compound & case & theory & zero-point energy EZP [eV] \\
\hline
gaseous MoSF & name: fluorosulfidomolybdenum & ωB97X-D3(BJ) & 0.084 \\
gaseous GeCl2(SMe2)⁻ & doublet, in loosely held pieces, anion of: dichloro(dimethyl sulfide)germanium & ωB97X-D3(BJ) & 2.151 \\
gaseous c-C4H3F5⁺ & doublet, cation of: 1,1,2,2,3-pentafluorocyclobutane & ωB97X-D3(BJ) & 1.944 \\
gaseous InMe2(OSiMe3) & name: dimethyl(trimethylsiloxo)indium & ωB97X-D3(BJ) & 5.091 \\